Simulation summary

| compound | symmetry | case | theory | remark | result |
|---|---|---|---|---|---|
| CoPt8 | I4/mmm | - | r2SCAN | - | G 87 GPa; E-modulus 235 GPa |
| orthorhombic barium magnesium selenide BaMgSe2 | Pnma | - | r2SCAN+rVV10 | - | D_calc 4.52 g cm⁻³; formation energy ΔE_cp relative to the most competing phases 20 meV/atom; energy of cohesion 4.28 eV/atom |
| rhombohedral Bi4K5S8Se2Tl | R-3m | - | r2SCAN+rVV10 | - | D_calc 5.06 g cm⁻³; formation energy ΔE_cp relative to the most competing phases 18 meV/atom |
| rhombohedral bismuth indium selenide Bi2In7Se12 | R-3m | - | r2SCAN+rVV10 | - | formation energy from the elements -0.56 eV/atom |
| Lu3YO6 | R3 | - | r2SCAN+U ΔSCF, scaled to measurement | - | predicted lowest Ce³⁺ 4f → 5d excitation energy 3.29 eV |
| RuBe2H6 | C2/m | - | HSE06 | - | calculated band gap 4.14 eV |
| tetragonal BeN2Si | I-42d | - | HSE06 | - | formation energy from the elements -1.28 eV/atom |
| monoclinic lutetium yttrium telluride Lu6Y4Te15 | C2/m | - | r2SCAN | - | ε_∞ (r2SCAN) 8.37 |
| ReAu11Bi6Sb12Te6 | P-3 | (11-21) surface | r2SCAN | perhaps lowered by a distortion | surface energy per unit area 0.44 J/m^2 |
| orthorhombic In2O5Si | Pnnm | - | r2SCANh | - | atomic volume 14.2 Å³ per atom |
| orthorhombic barium lanthanum uranium oxide BaLa2UO7 | Cmcm | - | PBE0 | - | calculated minimum vertical gap between the valence and conduction bands 4.00 eV; D_calc 6.83 g cm⁻³; formation energy ΔE_cp relative to the most competing phases 45 meV/atom |
| tetragonal cobalt manganese nitride CoMnN2 (111) surface | I-42d | - | r2SCAN | - | surface energy per unit area 1.53 J/m^2 |
| triclinic AsBNi12Pt12Si22 | P1 | - | r2SCAN | - | calculated band gap 0.00 eV |
| trigonal niobium tungsten rhenium nitride Nb2WRe5N12 | P321 | - | PBEsol | - | D_calc 10.91 g cm⁻³; formation energy ΔE_cp relative to the most competing phases 5 meV/atom; electronic DOS g(E_F) 0.33 per eV per atom |
| WMoNi2P4 | P-6m2 | - | r2SCAN | - | bulk elastic modulus 202 GPa |
| cubic DyFO | F-43m | - | r2SCAN | - | G 79 GPa; E-modulus 203 GPa |
| Zn2As2O7 | C2/c | - | r2SCAN | - | net magnetization 0.00 Bohr magnetons per atom |
| monoclinic bismuth copper oxide BiCuO2 | P21/m | - | r2SCAN+U | - | calculated band gap 1.47 eV |
| Na2MoO4 | Fddd | - | an optimally tuned hybrid (PBE-based, with a spin-orbit correction) | - | calculated difference between the minimum direct gap and the fundamental gap with the optimally tuned hybrid functional 0.03 eV |
| trigonal HfHo2Os2Re6Sc (11-20) surface | P3m1 | - | r2SCAN | - | work function 4.04 eV |
| hexagonal lutetium platinum arsenide LuPtAs (10-11) surface | P-6m2 | - | r2SCAN | - | surface energy per unit area 0.99 J/m^2 |
| tetragonal nickel aluminum phosphide Ni5AlP (113) surface | P4/mmm | spin-restricted | r2SCAN | - | surface energy per unit area 2.27 J/m^2 |
| cubic tin niobium oxide Sn2Nb3O9 | I23 | - | r2SCAN | - | calculated band gap 0.00 eV |
| orthorhombic titanium niobium carbide Ti3NbC4 | Cmmm | point defect H_i | r2SCAN | - | M_tot(host cell + one H atom) − M_tot(host cell) 0.00 μ_B |